Calculated properties

## the reaction MoHO2F* + H* → MoO2F* + H2* on Mo(110)
RPBE//rev-vdW-DF2 results
remark: only an estimate, as no saddle converged
activation energy relative to the separately adsorbed reactants: 1.64 eV

## surface reaction Al(N(CH₃)₂)2(ads) + TiF₄(ads) → Al(N(CH₃)₂)2F(ads) + TiF₃(ads) on Al-terminated γ-TiAl(110)
optB88-vdW//rev-vdW-DF2 results
remark: the same calculation in rev-vdW-DF2 missed its lab check
activation energy relative to the separately adsorbed reactants: 0.42 eV

## reaction Ru(CH2CHCH2)2(cod)* + O* → Ru(cyclo[CCH2CH2CHCHCH2CH2CH])(CH2CHCH2)2* + OH* on Ru(0001), cod: 1,5-cyclooctadiene
r2SCAN+rVV10//rev-vdW-DF2 results
remark: the same calculation in rev-vdW-DF2 missed its lab check
activation energy relative to the separately adsorbed reactants: 1.45 eV

## IrCl(CO)₃* + BH₂* → Ir(CO)₃* + BH₂Cl* on Ir(111)
rev-vdW-DF2 results
remark: this method missed its lab check; only an estimate, as no saddle converged; further bonds break past the saddle
activation energy relative to the separately adsorbed reactants: 0.49 eV